Calculated properties

| Compound | Symmetry | Case | Theory | Remark | Defect formation enthalpy ΔH_f [eV] |
|---|---|---|---|---|---|
| NbCo2Pt | P4/mmm | neutral Co vacancy, 32-atom cell, from the pure elements | r2SCAN+rVV10 | - | 1.8 |
| ZrPdAg | P63/mmc | neutral Ag-on-Pd antisite, 36-atom cell, from the pure elements | r2SCAN+SOC | doubtful: it includes the strain energy of another functional's geometry | 1.4 |
| Hf2V3Rh | R-3m | neutral V-on-Hf antisite, 24-atom cell, from the pure elements | HSE06 hybrid DFT | doubtful: it includes the strain energy of another functional's geometry | 1.2 |
| TaIr3Al2 | P4/mmm | neutral Ta vacancy, 24-atom cell, from the pure elements | r2SCAN meta-GGA | - | 3.7 |